DFT results

crystal  symmetry  theory  remark  ⟨d_NN⟩ (Te site, 3-fold coordination) [Å]
monoclinic MoVPt2Te8 (molybdenum vanadium platinum telluride)  No. 3  r2SCAN+rVV10  doubtful  2.726
monoclinic PdTeBr  No. 12  r2SCAN+rVV10  -  2.675
monoclinic PtVMoTe6 (platinum vanadium molybdenum telluride)  No. 8  r2SCAN+rVV10  -  2.713
NbMn2Te6  C2/m  rVV10  -  2.737
monoclinic HfSnPt2Te8 (hafnium tin platinum telluride)  No. 12  r2SCAN+rVV10  -  2.817
monoclinic V2Sn3Te10 (vanadium tin telluride)  No. 12  r2SCAN+D3(BJ)  -  2.868
monoclinic HfSbTe4  No. 12  r2SCAN+D3(BJ)  -  2.941
monoclinic AgTeO3  No. 12  r2SCAN+D3(BJ)  -  1.883